Calculations on a phosphorus-on-oxygen substitution (next to 1 Te) in gamma-tellurium dioxide (No. 19) (6.25% P substitution) with PBEsol yield a net spin moment of the cell of 1 μB and a largest spin moment on one atom of 0.470 μB.
Calculations on the (100) face of USbS (No. 129) (d<sub>slab</sub> = 6.0 Å) with PBEsol yield a surface energy of 0.9 J/m2.
Calculations on the (001) face of FeZn<sub>2</sub> (No. 63) (d<sub>slab</sub> = 12.6 Å) with MACE-MPA-0 (machine-learned potential) yield a surface energy of 1.0 J/m2.
Calculations on the (100) face of Ag<sub>5</sub>Cu<sub>2</sub> (No. 12) (d<sub>slab</sub> = 9.5 Å) with N12 yield a density of states within about 0.2 eV of the Fermi level of 0.299 states/eV per atom.
Calculations on a (110)-oriented film of La<sub>3</sub>AuZn<sub>2</sub> (thickness ≈ 8 Å, Ag substituted for the outermost Au) with r2SCAN yield a density of states within about 0.2 eV of the Fermi level of 1.027 states/eV per atom.
Calculations on the (10-10) surface of Mn3Sn (P63/mmc) (9.3 Å film) with r2SCAN (remark: doubtful) yield a surface energy of 1.0 J/m2.
With rigid-ion Morse (force field), we obtain for BaSr<sub>2</sub>CaZr<sub>2</sub>Ti<sub>2</sub>O<sub>12</sub> (No. 160) a highest zone-centre vibration of the computed cell of 998.9 cm⁻¹.
With r2SCAN, we obtain for WCrB (No. 71) a density of states within about 0.4 eV of the Fermi level of 0.484 states/eV per atom.
With HSE06, we obtain for a neutral silver-on-sulfur antisite (site 4 of 4) in AgS<sub>2</sub> (No. 9) (supercell of 36 atoms, under sulfur-rich conditions) (remark: doubtful: it includes the strain energy of another functional's geometry) a formation energy of 1.8 eV.
Calculations on Mg<sub>8</sub>Ag<sub>6</sub>AlGa (No. 139) with AM05 (remark: doubtful: it includes the strain energy of another functional's geometry) yield a formation energy of -0.2 eV/atom.
Calculations on Mg<sub>8</sub>La (No. 139) with SevenNet-0 (machine-learned potential) (remark: doubtful: it relaxed to a cell whose proportions differ from the given one's by over 8%) yield a bulk modulus of 37 GPa.
Calculations on a (110) film of Pt3Pd2 (about 8 Å thick ({100} on the underlying cubic axes), with Au for the outermost Pd) with r2SCAN yield a work function of 5.6 eV.
Calculations on a neutral Te vacancy in HgCdSeTe (R3m) (28-atom cell) with PBEsol yield a mean outward shift of the defect site's first shell of neighbours of -0.501 Å and a largest shift of a host atom of 3.024 Å.
With PBEsol, we obtain for a neutral missing zinc atom (site 3 of 3) in Hf<sub>6</sub>CuZn<sub>5</sub> (No. 12) (24-atom simulation cell) a density of states within about 0.4 eV of the Fermi level of 0.812 states/eV per atom.
With r2SCAN, we obtain for Zr2RuOsFe2Sn2 (P-42m) an energy of mixing from ZrRuFeSn and ZrOsFeSn in the P-43m structure of -1.820 meV/atom.
Calculations on the (110) surface of Co4Ni3 (Immm) (4.0 Å film) with r2SCAN yield a calculated band gap of 0.0 eV.
With r2SCAN, we obtain for the (11-20) surface of Ca2Au2AsSb (P3m1) (9.0 Å film) an ionization potential of 4.4 eV.
With SCAN+rVV10, we obtain for the (100) face of CoNiCu (No. 129) (d<sub>slab</sub> = 4.9 Å) a magnetic moment of 0.9 μB/atom.
With PET-MAD-S 1.6+D3(BJ) (machine-learned potential), we obtain for Ba2CdAsBi (Cmc21) a bulk modulus of 34 GPa.
Calculations on BaSr2LaRuZnO8 (Amm2) with r2SCAN (remark: doubtful: the cell and its end members may not have kept one structure) yield an energy of mixing from Sr3LaRuZnO8 and Ba3LaRuZnO8 in the Amm2 structure of 4.430 meV/atom.
Calculations on a nitrogen-on-oxygen substitution (2-fold site) in CaGa<sub>2</sub>As<sub>2</sub>O<sub>7</sub> (No. 155) (substitution level 1/21) with SevenNet-l3i5 (machine-learned potential) yield a substitution energy of 4.3 eV.
With HSE06, we obtain for Ge4Bi3InTe10 (Pm) a density of states within about 0.4 eV of the Fermi level of 0.176 states/eV per atom.
With MVS, we obtain for an aluminum-on-vanadium substitution in MgVO<sub>3</sub> (No. 63) (substitution level 1/8) a net spin moment of the cell of 6.001 μB and a largest spin moment on one atom of 0.956 μB.
Calculations on Y<sub>2</sub>IrIn (No. 123) with PBEsol yield a density of states within about 0.4 eV of the Fermi level of 0.570 states/eV per atom.